Simulation summary

At the PBE0-D3(BJ)//ωB97X-D3(BJ) level, the reactant complex of the gas-phase protolysis Ta(CH3)3Cl2 + HI → Ta(CH3)3ClI + HCl (singlet) (remark: not checked against measurements) shows an enthalpy at 298 K relative to the separated reactants of -9.8 kJ/mol.